Simulation summary

Within ωB97M-V/C-PCM//B3LYP-D4, aqueous hydrolytic cleavage of the Si-O bond of Si(OSiH₃)₃-OH (SiO₂ cluster model) with NH₄⁺ assistance (3 extra explicit H2O, [etchant] = 1 M, associative alternative to the lowest pathway found) (remark: this method missed its lab check) is found to have a free energy of activation ΔG_act (25 °C, max. rise from reactants or any prior minimum) of 110.6 kJ mol⁻¹.